{"formula": "Zn₄P₆ON₁₂", "sg": "I4̄3m", "case": "n-type carriers", "xc": "HSE06+SOC", "Seebeck coefficient at 300 K (doping 1e+18 per cm³) [μV/K]": -571, "Seebeck coefficient at 300 K (doping 1e+19 per cm³) [μV/K]": -374, "Seebeck coefficient at 300 K (doping 1e+20 per cm³) [μV/K]": -188, "Seebeck coefficient at 300 K (doping 1e+21 per cm³) [μV/K]": -52}
{"formula": "Hg4TeSe2S", "sg": "I-42m", "case": "holes", "xc": "r2SCAN+SOC", "remark": "The undoped crystal's own electrons and holes change the coefficient by 10 μV/K or more up to 10¹⁹ per cm³ at 300 K, up to 10²⁰ at 600 K and up to 10²⁰ at 900 K, and the second set's often at heavier doping and lower temperature too. Those values, of which some even have their sign reversed, hang on the gap, and on giving electrons and holes the same relaxation time. r2SCAN usually makes a gap too narrow. HSE06 gives these bands a gap of 0.03 eV", "Seebeck coefficient at 300 K (doping 1e+18 per cm³) [μV/K]": -48, "Seebeck coefficient at 300 K (doping 1e+19 per cm³) [μV/K]": 99, "Seebeck coefficient at 300 K (doping 1e+20 per cm³) [μV/K]": 117, "Seebeck coefficient at 300 K (doping 1e+21 per cm³) [μV/K]": 47}
{"formula": "Mg₂CdTe₃", "sg": "Cc", "case": "hole transport", "xc": "HSE06+SOC", "Seebeck coefficient at 300 K (doping 1e+18 per cm³) [μV/K]": 519, "Seebeck coefficient at 300 K (doping 1e+19 per cm³) [μV/K]": 323, "Seebeck coefficient at 300 K (doping 1e+20 per cm³) [μV/K]": 144, "Seebeck coefficient at 300 K (doping 1e+21 per cm³) [μV/K]": 42}
{"formula": "BaCa2(CO3)2F2", "sg": "Cmcm", "case": "holes", "xc": "HSE06+SOC", "Seebeck coefficient at 300 K (doping 1e+18 per cm³) [μV/K]": 718, "Seebeck coefficient at 300 K (doping 1e+19 per cm³) [μV/K]": 520, "Seebeck coefficient at 300 K (doping 1e+20 per cm³) [μV/K]": 324, "Seebeck coefficient at 300 K (doping 1e+21 per cm³) [μV/K]": 141}
{"formula": "Bi4Se3S3", "sg": "Pmc21", "case": "holes", "xc": "r2SCAN+SOC", "remark": "The undoped crystal's own electrons and holes change the coefficient by 10 μV/K or more up to 10¹⁹ per cm³ at 900 K, and the second set's often at heavier doping and lower temperature too. Those values hang on the gap, and on giving electrons and holes the same relaxation time. r2SCAN usually makes a gap too narrow. HSE06 gives these bands a gap of 1.11 eV", "Seebeck coefficient at 300 K (doping 1e+18 per cm³) [μV/K]": 516, "Seebeck coefficient at 300 K (doping 1e+19 per cm³) [μV/K]": 321, "Seebeck coefficient at 300 K (doping 1e+20 per cm³) [μV/K]": 146, "Seebeck coefficient at 300 K (doping 1e+21 per cm³) [μV/K]": 45}
{"formula": "SrBi2O4", "sg": "C2/m", "case": "holes", "xc": "r2SCAN+SOC", "Seebeck coefficient at 300 K (doping 1e+18 per cm³) [μV/K]": 687, "Seebeck coefficient at 300 K (doping 1e+19 per cm³) [μV/K]": 489, "Seebeck coefficient at 300 K (doping 1e+20 per cm³) [μV/K]": 293, "Seebeck coefficient at 300 K (doping 1e+21 per cm³) [μV/K]": 116}
{"formula": "Li₃BO₃", "sg": "P2₁/c", "case": "hole transport", "xc": "r2SCAN+SOC", "Seebeck coefficient at 300 K (doping 1e+18 per cm³) [μV/K]": 706, "Seebeck coefficient at 300 K (doping 1e+19 per cm³) [μV/K]": 508, "Seebeck coefficient at 300 K (doping 1e+20 per cm³) [μV/K]": 311, "Seebeck coefficient at 300 K (doping 1e+21 per cm³) [μV/K]": 122}
{"formula": "Bi₂GeTe₄", "sg": "R3̄m", "case": "n-type carriers", "xc": "HSE06+SOC", "Seebeck coefficient at 300 K (doping 1e+18 per cm³) [μV/K]": -187, "Seebeck coefficient at 300 K (doping 1e+19 per cm³) [μV/K]": -117, "Seebeck coefficient at 300 K (doping 1e+20 per cm³) [μV/K]": -46}
{"formula": "Ca3BiSb", "sg": "Pmmn", "case": "holes", "xc": "r2SCAN+SOC", "remark": "The undoped crystal's own electrons and holes change the coefficient by 10 μV/K or more up to 10¹⁸ per cm³ at 600 K and up to 10¹⁹ at 900 K, and the second set's often at heavier doping and lower temperature too. Those values hang on the gap, and on giving electrons and holes the same relaxation time. r2SCAN usually makes a gap too narrow. HSE06 gives these bands a gap of 0.82 eV", "Seebeck coefficient at 300 K (doping 1e+18 per cm³) [μV/K]": 388, "Seebeck coefficient at 300 K (doping 1e+19 per cm³) [μV/K]": 202, "Seebeck coefficient at 300 K (doping 1e+20 per cm³) [μV/K]": 73, "Seebeck coefficient at 300 K (doping 1e+21 per cm³) [μV/K]": 13}
{"formula": "sulvanite Cu₃VS₄", "case": "hole transport", "xc": "HSE06+SOC", "Seebeck coefficient at 300 K (doping 1e+18 per cm³) [μV/K]": 579, "Seebeck coefficient at 300 K (doping 1e+19 per cm³) [μV/K]": 384, "Seebeck coefficient at 300 K (doping 1e+20 per cm³) [μV/K]": 204, "Seebeck coefficient at 300 K (doping 1e+21 per cm³) [μV/K]": 72}
{"formula": "benitoite-type BaSnSi₃O₉", "case": "n-type carriers", "xc": "r2SCAN+SOC", "Seebeck coefficient at 300 K (doping 1e+18 per cm³) [μV/K]": -410, "Seebeck coefficient at 300 K (doping 1e+19 per cm³) [μV/K]": -219, "Seebeck coefficient at 300 K (doping 1e+20 per cm³) [μV/K]": -68}
{"formula": "beta-HfNI", "case": "hole transport", "xc": "r2SCAN+SOC", "remark": "The undoped crystal's own electrons and holes change the coefficient by 10 μV/K or more up to 10¹⁸ per cm³ at 900 K, and the second set's often at heavier doping and lower temperature too. Those values hang on the gap, and on giving electrons and holes the same relaxation time. r2SCAN usually makes a gap too narrow. HSE06 gives these bands a gap of 1.32 eV", "Seebeck coefficient at 300 K (doping 1e+18 per cm³) [μV/K]": 441, "Seebeck coefficient at 300 K (doping 1e+19 per cm³) [μV/K]": 248, "Seebeck coefficient at 300 K (doping 1e+20 per cm³) [μV/K]": 89, "Seebeck coefficient at 300 K (doping 1e+21 per cm³) [μV/K]": 20}
{"formula": "LaIrGe3", "sg": "I4mm", "case": "electrons", "xc": "HSE06+SOC", "Seebeck coefficient at 300 K (doping 1e+18 per cm³) [μV/K]": 1, "Seebeck coefficient at 300 K (doping 1e+19 per cm³) [μV/K]": 1, "Seebeck coefficient at 300 K (doping 1e+20 per cm³) [μV/K]": 1, "Seebeck coefficient at 300 K (doping 1e+21 per cm³) [μV/K]": 1}
{"formula": "Hg(NH₂)Cl", "sg": "Pmma", "case": "hole transport", "xc": "r2SCAN+SOC", "Seebeck coefficient at 300 K (doping 1e+18 per cm³) [μV/K]": 589, "Seebeck coefficient at 300 K (doping 1e+19 per cm³) [μV/K]": 393, "Seebeck coefficient at 300 K (doping 1e+20 per cm³) [μV/K]": 211, "Seebeck coefficient at 300 K (doping 1e+21 per cm³) [μV/K]": 71}
{"formula": "BiCuOSe", "sg": "P4/nmm", "case": "n-type carriers", "xc": "r2SCAN+SOC", "remark": "The undoped crystal's own electrons and holes change the coefficient by 10 μV/K or more up to 10¹⁸ per cm³ at 300 K, up to 10¹⁹ at 600 K and up to 10²⁰ at 900 K, and the second set's often at heavier doping and lower temperature too. Those values hang on the gap, and on giving electrons and holes the same relaxation time. r2SCAN usually makes a gap too narrow. HSE06 gives these bands a gap of 0.72 eV", "Seebeck coefficient at 300 K (doping 1e+18 per cm³) [μV/K]": -262, "Seebeck coefficient at 300 K (doping 1e+19 per cm³) [μV/K]": -128, "Seebeck coefficient at 300 K (doping 1e+20 per cm³) [μV/K]": -63}
{"formula": "BaMg2FeH8", "sg": "P-3m1", "case": "holes", "xc": "HSE06+SOC", "remark": "The holes are so heavy that they may hop rather than move in bands, which the calculation assumes", "Seebeck coefficient at 300 K (doping 1e+18 per cm³) [μV/K]": 796, "Seebeck coefficient at 300 K (doping 1e+19 per cm³) [μV/K]": 598, "Seebeck coefficient at 300 K (doping 1e+20 per cm³) [μV/K]": 400, "Seebeck coefficient at 300 K (doping 1e+21 per cm³) [μV/K]": 203}
{"formula": "orthorhombic BaSi₂", "case": "n-type carriers", "xc": "r2SCAN+SOC", "remark": "The undoped crystal's own electrons and holes change the coefficient by 10 μV/K or more up to 10¹⁸ per cm³ at 900 K, and the second set's often at heavier doping and lower temperature too. Those values hang on the gap, and on giving electrons and holes the same relaxation time. r2SCAN usually makes a gap too narrow. HSE06 gives these bands a gap of 1.28 eV", "Seebeck coefficient at 300 K (doping 1e+18 per cm³) [μV/K]": -529, "Seebeck coefficient at 300 K (doping 1e+19 per cm³) [μV/K]": -336, "Seebeck coefficient at 300 K (doping 1e+20 per cm³) [μV/K]": -176, "Seebeck coefficient at 300 K (doping 1e+21 per cm³) [μV/K]": -84}
{"formula": "AuSbF₆", "sg": "Fm3̄m", "case": "n-type carriers", "xc": "HSE06+SOC", "Seebeck coefficient at 300 K (doping 1e+18 per cm³) [μV/K]": -405, "Seebeck coefficient at 300 K (doping 1e+19 per cm³) [μV/K]": -214, "Seebeck coefficient at 300 K (doping 1e+20 per cm³) [μV/K]": -69}
{"formula": "ordered Hf₀.₅Zr₀.₅S₃", "sg": "Pm", "case": "hole transport", "xc": "HSE06+SOC", "Seebeck coefficient at 300 K (doping 1e+18 per cm³) [μV/K]": 604, "Seebeck coefficient at 300 K (doping 1e+19 per cm³) [μV/K]": 406, "Seebeck coefficient at 300 K (doping 1e+20 per cm³) [μV/K]": 217, "Seebeck coefficient at 300 K (doping 1e+21 per cm³) [μV/K]": 67}
{"formula": "C₃H₁₁AlOSi", "sg": "C2/c", "case": "n-type carriers", "xc": "HSE06+SOC", "Seebeck coefficient at 300 K (doping 1e+18 per cm³) [μV/K]": -507, "Seebeck coefficient at 300 K (doping 1e+19 per cm³) [μV/K]": -311, "Seebeck coefficient at 300 K (doping 1e+20 per cm³) [μV/K]": -137, "Seebeck coefficient at 300 K (doping 1e+21 per cm³) [μV/K]": -27}
{"formula": "FeZrTe", "sg": "F-43m", "case": "holes", "xc": "r2SCAN+SOC", "remark": "The undoped crystal's own electrons and holes change the coefficient by 10 μV/K or more up to 10¹⁸ per cm³ at 900 K, and the second set's often at heavier doping and lower temperature too. Those values hang on the gap, and on giving electrons and holes the same relaxation time. r2SCAN usually makes a gap too narrow. HSE06 gives these bands a gap of 1.77 eV", "Seebeck coefficient at 300 K (doping 1e+18 per cm³) [μV/K]": 676, "Seebeck coefficient at 300 K (doping 1e+19 per cm³) [μV/K]": 478, "Seebeck coefficient at 300 K (doping 1e+20 per cm³) [μV/K]": 283, "Seebeck coefficient at 300 K (doping 1e+21 per cm³) [μV/K]": 113}
{"formula": "YCuHfS₄", "sg": "Imma", "case": "n-type carriers", "xc": "HSE06+SOC", "Seebeck coefficient at 300 K (doping 1e+18 per cm³) [μV/K]": -344, "Seebeck coefficient at 300 K (doping 1e+19 per cm³) [μV/K]": -163, "Seebeck coefficient at 300 K (doping 1e+20 per cm³) [μV/K]": -50}
{"formula": "LaCuMgSe₃", "sg": "P2₁/m", "case": "n-type carriers", "xc": "HSE06+SOC", "Seebeck coefficient at 300 K (doping 1e+18 per cm³) [μV/K]": -417, "Seebeck coefficient at 300 K (doping 1e+19 per cm³) [μV/K]": -224, "Seebeck coefficient at 300 K (doping 1e+20 per cm³) [μV/K]": -73}
{"formula": "BaMg2Sb2", "sg": "P-3m1", "case": "holes", "xc": "HSE06+SOC", "Seebeck coefficient at 300 K (doping 1e+18 per cm³) [μV/K]": 415, "Seebeck coefficient at 300 K (doping 1e+19 per cm³) [μV/K]": 232, "Seebeck coefficient at 300 K (doping 1e+20 per cm³) [μV/K]": 88, "Seebeck coefficient at 300 K (doping 1e+21 per cm³) [μV/K]": 28}